Calculations on Pd3Pt (space group I4/mmm) (on the lattice of Rh3Pt) with HSE06 yield a DOS within ~0.2 eV of EF of 1.325 states/eV per atom and an average electron speed at the Fermi level of 3.605 10⁵ m/s.
Calculations on TaNi (space group P4/nmm) (+1.5% biaxial strain in the (001) plane) with r²SCAN+SOC yield a DOS within ~0.2 eV of EF of 0.521 states/eV per atom, an average electron speed at the Fermi level of 4.453 10⁵ m/s, a strain-induced change in total energy of 6.266 meV per atom and a half-trace of the in-plane stress tensor (compression negative) of 4.655 GPa.
Calculations on ZnBiI (space group Cmcm) (+1.6% uniaxial strain along [001]) with r²SCAN+D3(BJ)-ATM yield a strain-induced change in total energy of 1.094 meV per atom and a uniaxial stress σ (positive in tension) of 0.597 GPa.
With LDA, we obtain for K4GaBr5 (space group I4) (+3% biaxial strain in the (001) plane) a cell volume per atom of 32.9 Å³ per atom.
Experimentally, YScO3 (cubic sesquioxide, Ia-3) has a thermal conductivity of 4.1 W/(m K) (single crystal, undoped). With PBEsol, we obtain for YScO3 (space group P2_1/m) (remark: doubtful) a lattice thermal conductivity at 300 K, averaged over x, y and z of 5.410 W m⁻¹ K⁻¹ and a directionally averaged lattice thermal conductivity at 300 K without isotope scattering of 5.411 W m⁻¹ K⁻¹.
With r2SCAN, we obtain for V2CO (space group R3m) a density of 5.955 g cm⁻³, an avg. NN distance rNN of 2.026 Å, an a-axis lattice constant of 2.859 Å, a lattice parameter c of 15.35 Å and an average of the 6 shortest interatomic distances from the V site of 2.092 Å.
With optB88-vdW, we obtain for AuAg2Zn (space group P4/mmm) (remark: without LO-TO splitting) a maximum zone-center phonon frequency (no LO-TO splitting) of 181 cm^-1.
Calculations on FeNiSi2 (space group P4/mmm) with HSE06 yield a cell volume per atom of 10.8 Å³ per atom.
Calculations on HfPdAl2 (space group P4/mmm) (on the lattice of HfPdGa2) with PBEsol (remark: without LO-TO splitting) yield a maximum zone-center phonon frequency (no LO-TO splitting) of 332 cm^-1.
As measured, unstrained Ni2In3 (δ', D5_13, P-3m1) has a = 4.39, c = 5.3 Å. With r2SCAN, we obtain for Ni2In3 (space group P-3m1) (-1% biaxial strain in the (11-20) plane) an a-axis lattice constant of 4.351 Å, a lattice parameter c of 5.257 Å, a density of 8.818 g cm⁻³, an avg. NN distance rNN of 2.606 Å, a min. In–1NN distance of 2.603 Å and a longest In bond length in the first coordination shell of 3.149 Å.
Calculations on ordered Hf0.5Ti0.5SSe (space group C2/m) with r²SCAN+rVV10 yield a cell volume per atom of 22.3 Å³ per atom.
With r2SCAN, we obtain for NaGaO2 (space group I-42d) (-2% biaxial strain in the (100) plane) an εs of 7.0.
With PBEsol, we obtain for Cu2InCoSe4 (space group I-42m) a min. optical phonon freq. at Γ (imag. as negative) of 61.22 cm^-1.
Calculations on CuGa2AsSeS (space group C222_1) with r2SCAN yield an avg. distance from S to its 4 NNs of 2.311 Å.
Calculations on V2Ru3Zn (space group P4/mmm) (-0.8% uniaxial strain along [001]) with PBEsol yield a DOS within ~0.2 eV of EF of 0.659 states/eV per atom, a strain-induced change in total energy of 0.714 meV per atom and a uniaxial stress σ (positive in tension) of -2.074 GPa.
Calculations on Al2CO (space group R-3m) with PBEsol yield a ΘD (elastic) of 940.4 K.